Calculated properties

| crystal | system | method | remark | result |
|---|---|---|---|---|
| the aqueous cleavage of the B-O bond of B(OH)2-OSi(OH)3 (a cluster model of borosilicate glass) by NH2O⁻ | 3 further explicit waters, etchant at 1 mol/L, associative path | ωB97M-V/C-PCM//B3LYP-D4 | this method missed its lab check; the change with temperature is unreliable | log₁₀(k_TST/s⁻¹) per bond (80 °C, [etchant] = 1 M) 5.7 |
| Ge-Ge bond oxidation by HO2⁻ in water (Ge cluster model GeH(OH)2-GeH3) | microsolvated by 3 additional H2O, c(etchant) = 1 mol/L, oxidation in multiple steps | PBE0-D3(BJ)/SMD//B3LYP-D4 | this method missed its lab check; the change with temperature is unreliable; ωB97M-V's barriers for Ge and SiGe are far above those from measured etch rates | log₁₀(k_TST/s⁻¹) per bond (80 °C, [etchant] = 1 M) 0.8 |
| aqueous cleavage of the Ge-F bond of [GeF5-F]²⁻ by acid hydrolysis with H3O⁺ | 3 additional explicit water molecules, 1 M etchant, dissociative pathway | ωB97M-V/C-PCM//B3LYP-D4 | this method missed its lab check; the change with temperature is unreliable | log₁₀(k_TST/s⁻¹) per bond (80 °C, [etchant] = 1 M) 3.9; log₁₀(k_TST/s⁻¹) per bond (160 °C, [etchant] = 1 M) 3.8 |
| aqueous cleavage of the Al-N bond of [Al(OH)3-NH2]⁻ (a cluster model of AlN in an alkali) by water | hydrolytic cleavage in neat water with 3 additional explicit waters | r²SCAN-D4/SMD//B3LYP-D4 | this method missed its lab check; the change with temperature is unreliable; the metal has fewer neighbors than in many solids, so may react far more easily than its film; the metal may hold too few waters; ωB97M-V's barriers on metals are below measured ones | log10(k_Eyring/s⁻¹) per bond at 80 °C in pure water 11.6; log10(k_Eyring/s⁻¹) per bond at 160 °C in pure water 12.1 |
| HCl attack on an Al(OH)2(H2O)-SbH2 cluster representing AlSb with Al–Sb bond rupture in aqueous medium | 3 extra explicit H2O, [preassociated etchant] = 1 M, via initial coordination of the entering group to the metal | LC-ωPBE-D3(BJ)/SMD//B3LYP-D4 | this method missed its lab check; the change with temperature is unreliable; the metal has fewer neighbors than in many solids, so may react far more easily than its film; the metal may hold too few waters; ωB97M-V's barriers on metals are below measured ones | base-10 logarithm of the per-bond Eyring rate in s⁻¹ at 80 °C and a pre-associated etchant concentration of 1 mol L⁻¹ 6.4 |
| the aqueous cleavage of the Si-O bond of Si(OSiH3)2(OCH3)-OSiH3 (a cluster model of SiO2) by water (helped by H3PO4) | 3 further explicit waters, etchant at 1 mol/L, associative path | PBE0-D3(BJ)/SMD//B3LYP-D4 | this method missed its lab check; the change with temperature is unreliable | log₁₀(k_TST/s⁻¹) per bond (80 °C, [etchant] = 1 M) -3.9; log₁₀(k_TST/s⁻¹) per bond (160 °C, [etchant] = 1 M) -3.0 |
| aqueous cleavage of the Si-Si bond of Si(OSiH3)(SiH3)(OH)-SiH3 (a cluster model of silicon with oxygen) by water | associative pathway in pure water, 3 extra explicit H2O | r²SCAN-D4/SMD//B3LYP-D4 | this method missed its lab check; the change with temperature is unreliable | log10(k_Eyring/s⁻¹) per bond at 80 °C in pure water 0.0; log10(k_Eyring/s⁻¹) per bond at 160 °C in pure water 0.7 |
| OH⁻-mediated Si–Ge bond breaking with N(CH3)4⁺ participation in the SiGe model compound SiH2(GeH3)-GeH3 in water | 3 additional explicit water molecules, 1 M preassociated etchant, associative pathway | r²SCAN-D4/SMD//B3LYP-D4 | this method missed its lab check; the change with temperature is unreliable; a structure keeps a stray imaginary mode; the vibrations don't confirm a saddle; ωB97M-V's barriers for Ge and SiGe are far above those from measured etch rates | base-10 logarithm of the per-bond Eyring rate in s⁻¹ at 80 °C and a pre-associated etchant concentration of 1 mol L⁻¹ 3.9 |
| cleavage of the W–O bond by aqueous F⁻ in the WO2(OH)-OWO2OH cluster model of WO3 | microsolvated by 3 extra waters, 1 mol/L etchant, metal binds the entering ligand first | ωB97M-V/C-PCM//B3LYP-D4 | this method missed its lab check; the change with temperature is unreliable; the metal has fewer neighbors than in many solids, so may react far more easily than its film; the metal may hold too few waters; ωB97M-V's barriers on metals are below measured ones; forms with a further bridge, which can be much lower, were left out | log₁₀(k_TST/s⁻¹) per bond (80 °C, [etchant] = 1 M) 5.5 |
| Ge–H bond oxidation in GeH2(GeH3)-H (germanium cluster model) by aqueous peracetic acid (PAA) | 3 additional explicit water molecules, 1 M etchant, single-step oxidation | ωB97M-V/C-PCM//B3LYP-D4 | this method missed its lab check; the change with temperature is unreliable; B3LYP-D4 and ωB97M-V disagree, so the saddle may be misplaced; probably too high, as this functional overestimates saddles with a long O-O bond; ωB97M-V's barriers for Ge and SiGe are far above those from measured etch rates | log₁₀(k_TST/s⁻¹) per bond (80 °C, [etchant] = 1 M) -10.0 |
| breaking of the Si-N bond by HF2⁻(aq) in SiN_x modeled as the cluster Si(NH2)2(OH)-NH2 | 3 extra explicit H2O, [etchant] = 1 M, associative pathway | ωB97M-V/C-PCM//B3LYP-D4 | this method missed its lab check; the change with temperature is unreliable; ωB97M-V's Si-N barriers are far below those from measured etch rates | log₁₀(k_TST/s⁻¹) per bond (80 °C, [etchant] = 1 M) 4.2 |
| the aqueous cleavage of the Si-N bond of Si(NH2)3-N(SiH3)2 (a cluster model of silicon nitride) by water (helped by H3PO4) | 3 further explicit waters, etchant at 1 mol/L, associative path | LC-ωPBE-D3(BJ)/SMD//B3LYP-D4 | this method missed its lab check; the change with temperature is unreliable; probably overstates the barrier, as another protonated group would leave first; ωB97M-V's Si-N barriers are far below those from measured etch rates | log₁₀(k_TST/s⁻¹) per bond (80 °C, [etchant] = 1 M) -1.6; log₁₀(k_TST/s⁻¹) per bond (160 °C, [etchant] = 1 M) 1.2 |